r2SCAN+rVV10 run on methylated amorphous SiO2 (a model of SiOCH), with 2.8 Si-CH3 and 1.4 OH per nm², trimethylaluminium adsorbed, 1.45 nm² cell (remark: one patch of a glass that a learned potential made; the slab may have a lower form) finished: d_min(Al_molecule–O_surface) = 2.04 Å, net QTAIM (Bader) charge of the adsorbed species = 0.05 e